Calculated properties

Within r²SCAN+rVV10, InGaTeO6 (P321) is found to have a net magnetic moment μ of 0.00 μB per atom.
Within r²SCAN+rVV10, Hg4Al2GeTe5Br8 (I-4, No. 82) is found to have a net magnetic moment μ of 0.00 μB per atom.
Within DFT (PBEsol), Sc2Hf4Al3 (P63/mcm, No. 193) (remark: the magnetic order is undecided) is found to have a net magnetic moment μ of 0.04 μB per atom.
Within r²SCAN+rVV10, Hg7CdInGa15O32 (R3m) is found to have a net magnetic moment μ of 0.00 μB per atom.